Calculated properties

r²SCAN+rVV10 on rescaled rev-vdW-DF2 geometries gives subsurface boron occupying an interstitial position in Rh(111) (B coverage of 1.8 atoms/nm², most favorable site at most 2.15 Å beneath the surface) (remark: the same calculation in rev-vdW-DF2 missed its lab check on pure metals; the slab may have a lower magnetic state) an absorption energy (B taken from gaseous BH3 minus 3/2 H2, negative if exothermic) of -1.57 eV and an energy relative to B on the surface of -0.21 eV.